First-principles data

According to DFT-r2SCAN, an O-vacancy defect with NH added, near the a-HfO<sub>2</sub>/a-In<sub>3</sub>GaZn<sub>2</sub>O<sub>8</sub> heterointerface (distance from interface 1 into the amorphous In<sub>3</sub>GaZn<sub>2</sub>O<sub>8</sub>: 0.5 Å) (remark: one site in one model; one charge is only metastable; the glass itself may hold the carrier; the passivant doesn't stay bonded at the defect; the same calculation in HSE06 missed its lab check) has a defect level (+1/0) above E<sub>V</sub> of a-In<sub>3</sub>GaZn<sub>2</sub>O<sub>8</sub> of -0.47 eV.
According to DFT-HSE06, oxygen vacancy near the a-Al<sub>2</sub>O<sub>3</sub>/a-In<sub>3</sub>GaZn<sub>2</sub>O<sub>8</sub> interface (mixed Ga/In/Zn coordination (1/1/1), 2.8 Å inside a-In<sub>3</sub>GaZn<sub>2</sub>O<sub>8</sub> from interface 2) (remark: one site in one model; one charge is only metastable; the glass itself may hold the carrier; includes a wider rearrangement of the stack; not converged with the cell's size; a lower structure may be missing; this method missed its lab check) has a defect level (+2/+1) above E<sub>V</sub> of a-In<sub>3</sub>GaZn<sub>2</sub>O<sub>8</sub> of 3.09 eV, an E<sub>c</sub> − E(+2/+1), amorphous In<sub>3</sub>GaZn<sub>2</sub>O<sub>8</sub> of -0.83 eV, a defect level (+2/+1) above E<sub>V</sub> of a-Al<sub>2</sub>O<sub>3</sub> of 3.58 eV, an E<sub>c</sub> − E(+2/+1), amorphous Al<sub>2</sub>O<sub>3</sub> of 1.86 eV, a defect level (+2/0) above E<sub>V</sub> of a-In<sub>3</sub>GaZn<sub>2</sub>O<sub>8</sub> of 2.62 eV and an E<sub>c</sub> − E(+2/0), amorphous In<sub>3</sub>GaZn<sub>2</sub>O<sub>8</sub> of -0.35 eV.